Computed values

According to r2SCAN, Ca1 K4 O12 U3 (Im-3m, #229) has a bulk over shear modulus of 1.92, a longitudinal sound speed of 5.59 km/s, a transverse sound speed of 3.10 km/s, a mean sound speed of 3.45 km/s, a Debye temperature of 409 K and a minimum lattice thermal conductivity of 1.0 W/(m K).
According to r2SCAN, La2Pd3AuAl4 (P-4m2) (remark: metallic, and in good metals electrons carry most of the heat) has a bulk over shear modulus of 5.02, a longitudinal sound speed of 4.18 km/s, a transverse sound speed of 1.66 km/s, a mean sound speed of 1.88 km/s, a Debye temperature of 206 K and a minimum lattice thermal conductivity of 0.57 W/(m K).